Simulation summary

HSE06-D3//r2SCAN+rVV10 predicts that atomic N adsorbed on hydroxylated β-Ga2O3(010), with 5.8 terminal OH and 5.8 bridging OH per nm² (coverage 0.73 per nm², reacted: NOH (with OH from the surface, on Ga)) (remark: not checked against measurements; other products may be lower) has an adsorption energy with surface reaction, referenced to the gas-phase molecule (exothermic negative) of -1.77 eV.
RPBE gives OH on the Ti-ended clean TiN(111) slab (coverage 1.08 per nm², reacted: split into O (on Ti) and H (on Ti), 1 O-H bond opened) (remark: the same calculation in r2SCAN+rVV10 missed its lab check; the slab's magnetism is unchecked; other products may be lower) an adsorption energy with surface reaction, referenced to the gas-phase molecule (exothermic negative) of -6.78 eV.
r2SCAN+rVV10 gives SiMe3F adsorbed on bare anatase TiO2(101) (coverage 0.86 per nm², reacted: split into SiC3H9 (on O) and F (on Ti), 1 Si-F bond opened) (remark: not checked against measurements; other products may be lower) an adsorption energy with surface reaction, referenced to the gas-phase molecule (exothermic negative) of -1.19 eV.
HSE06-D3//r2SCAN+rVV10 gives XeF2 adsorbed on silicon (100)-(2×1) with one OH and one H on every dimer, the OH groups lined up on the same side of the row (coverage 0.85 per nm², reacted: split into Xe (unbound) and 2 × F (on Si), 2 Xe-F bonds opened) (remark: not checked against measurements; other products may be lower) an adsorption energy with surface reaction, referenced to the gas-phase molecule (exothermic negative) of -7.19 eV.
r2SCAN+rVV10 gives MoO2Cl2 adsorbed on bare rutile-phase SnO2(110) (coverage 0.78 per nm², reacted: split into MoO2Cl (on O and Sn) and Cl (on Sn), 1 Mo-Cl bond opened) (remark: not checked against measurements; depends on the slab's thickness; other products may be lower) an adsorption energy with surface reaction, referenced to the gas-phase molecule (exothermic negative) of -3.40 eV.
r2SCAN+rVV10 gives CoCp(CO)2 adsorbed on Ir(111), with a quarter layer of O in fcc hollows (2×2) (coverage 0.98 per nm², reacted: split into CoC6H5O (on Ir) and CO (on Ir), 1 Co-C bond opened) (remark: not checked against measurements; other products may be lower) an adsorption energy with surface reaction, referenced to the gas-phase molecule (exothermic negative) of -3.46 eV.
rev-vdW-DF2//r2SCAN+rVV10 gives SiCl4 adsorbed on germanium (100)-(2×1) with one OH and one H on every dimer, the OH groups lined up on the same side of the row (coverage 0.78 per nm², reacted: split into SiOHCl3 (with OH from the surface, unbound) and Cl (on Ge), 1 Si-Cl bond opened) (remark: not checked against measurements; other products may be lower) an adsorption energy with surface reaction, referenced to the gas-phase molecule (exothermic negative) of -1.44 eV.
RPBE-D3//r2SCAN+rVV10 gives hexafluoroacetylacetone (enol) adsorbed on amorphous Si3N4 with 4.3 NH2 and 4.3 NH per nm² (coverage 0.86 per nm², reacted: split into C5HO2F6 (unbound) and H (on N), 1 O-H bond opened) (remark: not checked against measurements; one small patch, and a learned potential made the glass; the surface is metastable, as it has a lower form; other products may be lower) an adsorption energy with surface reaction, referenced to the gas-phase molecule (exothermic negative) of -1.40 eV.
RPBE-D3//r2SCAN+rVV10 predicts that adsorbed O3 on a bare monoclinic HfO2 (001) surface (coverage 0.95 per nm², reacted: split into O2 (on Hf) and O (on Hf and O), 1 O-O bond opened) (remark: the surface is metastable, as it has a lower form; other products may be lower) has an adsorption energy with surface reaction, referenced to the gas-phase molecule (exothermic negative) of -1.02 eV.
rev-vdW-DF2//r2SCAN+rVV10 gives SiCl4 adsorbed on GaN(10-10), with one NH2 on each top Ga and one H on each top N (coverage 1.01 per nm², reacted: split into SiNH2Cl3 (with NH2 from the surface, unbound) and Cl (on Ga), 1 Si-Cl bond opened) (remark: not checked against measurements; other products may be lower) an adsorption energy with surface reaction, referenced to the gas-phase molecule (exothermic negative) of -1.36 eV.
vdW-DF2 gives SiH3Cl adsorbed on Ru(0001)-(2×2)-O with 0.25 ML O in hcp hollows (coverage 0.99 per nm², reacted: split into SiHCl (on O and Ru) and 2 × H (on Ru), 2 Si-H bonds opened) (remark: not checked against measurements; other products may be lower) an adsorption energy with surface reaction, referenced to the gas-phase molecule (exothermic negative) of -1.24 eV.
HSE06-D3//r2SCAN+rVV10 gives Hf(OEt)4 adsorbed on dried amorphous SiO2, with strained, exposed Si and 1.4 free OH per nm² (coverage 0.34 per nm², reacted: split into HfC6H15O3 (on O and Si) and C2H5O (on Si), 1 Hf-O bond opened) (remark: the same calculation in r2SCAN+rVV10 missed its lab check; one small patch, and a learned potential made the glass; counts from the monomer, though the vapour can be largely dimers; the surface is metastable, as it has a lower form; other products may be lower) an adsorption energy with surface reaction, referenced to the gas-phase molecule (exothermic negative) of -5.55 eV.